Calculated properties

Formula	System	Method	Remark	Result
decomposition of adsorbed Ru(cyclo[C(CHCH3)CHCHCHCHCH])(1,3-cyclohexadiene) to adsorbed Ru(1,3-cyclohexadiene) and adsorbed cyclo[C(CHCH3)CHCHCHCHCH] on the (10-11) surface of ruthenium	chd: 1,3-cyclohexadiene	harmonic transition-state theory on RPBE//rev-vdW-DF2	no saddle, and the path may rise further	log10 of the forward rate constant in s⁻¹ (200 °C) 7.6; log10 of the forward rate constant in s⁻¹ (300 °C) 8.5; log10 of the forward rate constant in s⁻¹ (400 °C) 9.1; log10 of the backward rate constant in s⁻¹ (300 °C, per site at unit coverages) 3.7
CH2CHCHC(a) → CHCHCHC(a) + H(a) on the Ir(211) facet	-	harmonic transition-state theory on r²SCAN+rVV10//rev-vdW-DF2	the same calculation in rev-vdW-DF2 missed its lab check on barriers	log10 of the forward rate constant in s⁻¹ (200 °C) 9.6; log10 of the forward rate constant in s⁻¹ (300 °C) 10.1; log10 of the forward rate constant in s⁻¹ (400 °C) 10.5; log10 of the backward rate constant in s⁻¹ (300 °C, per site at unit coverages) 5.8
dissociation of adsorbed cyclo[CH2CH2CH2CH2CH2] into cyclo[CH2CH2CH2CH2CH]* and H* on Al/Ni-terminated NiAl(110)	-	harmonic transition-state theory on optB88-vdW//rev-vdW-DF2	the same calculation in rev-vdW-DF2 missed its lab check on barriers	log10 of the forward rate constant in s⁻¹ (200 °C) -1.4; log10 of the forward rate constant in s⁻¹ (300 °C) 0.9; log10 of the forward rate constant in s⁻¹ (400 °C) 2.6; log10 of the backward rate constant in s⁻¹ (300 °C, per site at unit coverages) 7.1; log10 of the reaction probability per collision from the gas (300 °C) -10.6
the reaction C6H6* + O* → cyclo[CCHCHCHCHCH]* + OH* on Rh(211)	-	harmonic transition-state theory on rev-vdW-DF2	this method missed its lab check on barriers	log10 of the forward rate constant in s⁻¹ (200 °C, per site at unit coverages) 0.9; log10 of the forward rate constant in s⁻¹ (300 °C, per site at unit coverages) 3.1; log10 of the forward rate constant in s⁻¹ (400 °C, per site at unit coverages) 4.6; log10 of the backward rate constant in s⁻¹ (300 °C, per site at unit coverages) 3.3
reaction Ni(cyclo[CCHCHCHCH])(CH2CHCH2)* → Ni(CH2CHCH2)* + cyclo[CCHCHCHCH]* on Ni-terminated δ-Ni2Si(100) (axes b < a < c)	-	harmonic transition-state theory on RPBE//rev-vdW-DF2	-	log10 of the forward rate constant in s⁻¹ (200 °C) 7.9; log10 of the forward rate constant in s⁻¹ (300 °C) 8.8; log10 of the forward rate constant in s⁻¹ (400 °C) 9.4; log10 of the backward rate constant in s⁻¹ (300 °C, per site at unit coverages) 11.8
IrCl(CO)2(ads) → IrCl(CO)(ads) + CO(ads) on IrSi(011) with Si termination, axes b < a < c	-	harmonic transition-state theory on rev-vdW-DF2	this method missed its lab check on barriers	log10 of the forward rate constant in s⁻¹ (200 °C) 5.7; log10 of the forward rate constant in s⁻¹ (300 °C) 6.8; log10 of the forward rate constant in s⁻¹ (400 °C) 7.6; log10 of the backward rate constant in s⁻¹ (300 °C, per site at unit coverages) 7.7
surface reaction CHOH_ads → COH_ads + H_ads on NiSi(010) terminated by both Ni and Si atoms (axis convention b < a < c)	-	harmonic transition-state theory on r²SCAN+rVV10//rev-vdW-DF2	the same calculation in rev-vdW-DF2 missed its lab check on barriers	log10 of the forward rate constant in s⁻¹ (200 °C) 3.5; log10 of the forward rate constant in s⁻¹ (300 °C) 5.3; log10 of the forward rate constant in s⁻¹ (400 °C) 6.6; log10 of the backward rate constant in s⁻¹ (300 °C, per site at unit coverages) 6.3
the reaction C2H5* → CH3* + CH2* on Mo(321)	-	harmonic transition-state theory on RPBE//rev-vdW-DF2	-	log10 of the forward rate constant in s⁻¹ (200 °C) -1.4; log10 of the forward rate constant in s⁻¹ (300 °C) 1.2; log10 of the forward rate constant in s⁻¹ (400 °C) 3.0; log10 of the backward rate constant in s⁻¹ (300 °C, per site at unit coverages) -2.0